Formula; Symmetry; System; Functional; Ionization potential [eV]
Sb₂SeS₂; R3̄m; (0001) face, terminated by S over Sb, from the bulk band edges; HSE06; 5.94